Simulation summary

DFT-r2SCAN predicts that rhombohedral potassium hexafluorobromate(V) (KBrF6) (space group R-3m) has a heat of formation of -1.6 eV per atom.

r2SCAN+rVV10 predicts that Ag3BrCl3 (space group P21/m) has a heat of formation of -0.6 eV per atom.